Simulation summary

Crystal & Symmetry & System & Theory & Remark & Result \\
\hline
Y$_2$Pd$_6$B & Fm$\bar{3}$m & $\mathrm{Pd_{Y}}^{×}$ defect, 36-atom cell & PBEsol & - & density of states within about 0.4 eV of the Fermi energy 0.399 states/eV per atom \\
ZrNbSn2S8 & Pm & Ga substituting for Sn (site 2 of 2), 1 in 8 & r2SCAN+D3(BJ) & doubtful & substitutional energy -0.4 eV \\
As & P$\bar{3}$m1 & two-dimensional crystal, 1 layer & r2SCAN+D4 & - & ionization potential (IP) 5.7 eV \\
Sr$_4$Au$_2$N(001) surface & I4/mmm & 15.7 Å film & PBEsol & doubtful & density of states within about 0.2 eV of the Fermi energy 0.505 states/eV per atom \\
PdAu$_3$Cu$_2$In$_3$ & P$\bar{6}$2m & $\mathrm{B_{i}}^{×}$ defect, 27-atom cell, from the pure elements & r2SCAN & doubtful & E$_{form}$ 1.7 eV \\
HfNb$_2$CN$_2$(110) surface & I4mm & 8.9 Å film & r2SCAN & - & surface energy σ 1.6 J/m2 \\
In$_5$AlAs$_6$ & P3m1 & $\mathrm{As_{In}}^{×}$ defect (site 5 of 5), 36-atom cell & r2SCAN & - & average outward displacement of the defect's nearest neighbors -0.004 Å; largest host-atom relaxation distance 0.058 Å \\
Ag$_2$PbBr$_4$ & C2/m & $\mathrm{S_{Br}}$ defect (2-fold site), 1 in 16 & mBEEF & doubtful: it includes the strain energy of another functional's geometry & substitutional energy 1.7 eV \\
Yb$_2$RuH$_6$ & Fm$\bar{3}$m & $\mathrm{V_{Yb}}^{×}$ defect, 36-atom cell & DD-PBE0 & 4f levels left out; 4f moments left out & calculated maximum gap around the Fermi energy 2.034 eV; calculated energy gap between occupied and unoccupied states 0.000 eV; net spin magnetic moment per cell 2 μ_B; largest local magnetic moment (spin contribution) 0.442 μ_B \\
YCd$_2$SbO$_6$ & R3 & - & r2SCAN & - & unit-cell edge length a 5.601 Å; cell length c 14.56 Å \\
ScZr$_2$Zn$_3$ & P4/mmm & $\mathrm{V_{Zn}}^{×}$ defect (next to 4 Sc and 4 Zr), 24-atom cell & HSE06 & - & density of states within about 0.4 eV of the Fermi energy 0.591 states/eV per atom \\
NaSrTa$_2$O$_6$ & Cmmm & $\mathrm{V_{O}}^{×}$ defect (site 3 of 3), 30-atom cell, from the pure elements & HSE06 & doubtful: it includes the strain energy of another functional's geometry & E$_{form}$ 6.7 eV \\
TaNb$_2$WSe$_8$ & Pmm2 & $\mathrm{Se_{Ta}}^{×}$ defect, 48-atom cell & r2SCAN+SOC & - & density of states within about 0.4 eV of the Fermi energy 0.441 states/eV per atom \\
LaPdCuSn$_2$ & P2$_1$/m & - & mBEEF & doubtful: it includes the strain energy of another functional's geometry & ΔH$_f$ -0.8 eV per atom \\
HgZn$_3$SSe$_3$(010) surface & Cm & 10.0 Å film & HSE06 & - & calculated E$_g$^dir 2.268 eV \\
Co$_3$Si(100) surface & I4/mmm & 5.3 Å film & PET-OMat-S (machine-learned potential) & - & surface energy σ 2.4 J/m2 \\